Simulation summary

## Pt6InGe (platinum indium germanide) (No. 121)
DFT-LDA results
remark: doubtful: it includes the strain energy of another functional's geometry
enthalpy of formation: -0.3 eV atom⁻¹

## Sr2Zr3O8 (strontium zirconium oxide) (No. 12)
mBJ results
electron band mass: 1.41 m_0

## intermetallic MnIn (No. 221)
DFT (PBEsol) results
remark: not the ground state; without LO-TO splitting
highest-frequency Γ mode without LO–TO splitting: 192 cm-1

## intermetallic TiMo2 (No. 65)
HSE06 hybrid DFT results
theoretical band-gap energy: 0.0 eV

## As1 Bi3 Te6 (No. 160)
r2SCAN+rVV10 results
remark: doubtful: it includes the strain energy of another functional's geometry
enthalpy of formation: -0.2 eV atom⁻¹

## SrPdPt2O6 (strontium palladium platinum oxide) (No. 65), (100) plane strained biaxially by +4.5%, remaining dimensions unchanged
SevenNet-0 (machine-learned potential) results
softest optical mode frequency at q = 0 (negative if unstable): 76.25 cm-1

## Ag1 Na1 Rb2 Se4 Ti1 (No. 21)
PET-MAD-S 1.6 (machine-learned potential) results
frequency of the highest optical mode at Γ in the computed cell: 323.2 cm-1

## intermetallic Fe2CoIr6 (No. 162), +4.5% (0001) biaxial strain
PET-OMat-S (machine-learned potential) results
atomic volume: 15 A^3/atom

## H1 I2 K1 (No. 166)
HSE06 hybrid DFT results
elastic constant C33: 17.63 GPa
elastic constant C44: 1.07 GPa
Poisson's ratio (Voigt–Reuss–Hill average): 0.411
longitudinal wave speed c_L in a polycrystal: 1.889 km/s
v_t (polycrystal): 0.735 km/s
Debye temperature derived from elastic moduli: 68.63 K

## VWNbRu (F-43m)
DFT-LDA results
K_0: 275 GPa

## intermetallic CaAl4 (No. 139)
LAK results
enthalpy of formation: -0.2 eV atom⁻¹

## intermetallic Nb5Ni (No. 65), -1% (001) biaxial strain
MACE-MPA-0 (machine-learned potential) results
softest optical mode frequency at q = 0 (negative if unstable): 94.28 cm-1

## Cs5AuO2Te (P4/mmm)
LAK results
atomic volume: 40 A^3/atom

## Be1 Mg1 N3 P1 (No. 8)
DFT (PBEsol) results
electron band mass: 0.52 m_0

## BeZnO2 (beryllium zinc oxide) (No. 122), +0.5% (100) biaxial strain
r2SCAN meta-GGA results
atomic volume: 9 A^3/atom

## Ga2 Hg1 S2 Se2 (No. 5), +4.5% shear deformation between [100] and [010]
DFT (PBEsol) results
theoretical lowest direct bandgap: 1.142 eV

## intermetallic Ba2PtAu (No. 38), at 6 gigapascals
r2SCAN meta-GGA results
remark: doubtful: two programs disagree under PBEsol
b: 4.249 angstrom
d_max from Pt to its first coordination shell: 3.316 angstrom

## intermetallic Mg3Sr (No. 225)
DFT (PBEsol) results
enthalpy of formation: 0.0 eV atom⁻¹

## Cd3 Hg1 S1 Te3 (No. 6), at 6 gigapascals
HSE06 hybrid DFT results
d_max from S to its first coordination shell: 2.525 angstrom
relative change in volume ΔV/V_0: -10.31 %

## NaLi2BrI2 (I4/mmm), at 1 GPa
DFT (PBEsol) results
remark: without LO-TO splitting
highest-frequency Γ mode without LO–TO splitting: 191 cm-1

## CoPtSi2 (cobalt platinum silicide) (No. 26)
DFT (PBEsol) results
room-temperature resistivity: 28 μΩ cm

## Al2NP (R3m)
r2SCAN0 results
theoretical lowest direct bandgap: 1.272 eV

## MnCo2Al (Fm-3m), +0.8% biaxial strain in the (001) plane
r2SCAN+rVV10 results
magnetization M: 1.0 μB/atom
measured: unstrained MnCo2Al (Fm-3m): saturation moment per atom 1 μB

## intermetallic Bi8PdRh3 (No. 12)
r2SCAN+D3(BJ)-ATM results
enthalpy of formation: -0.2 eV atom⁻¹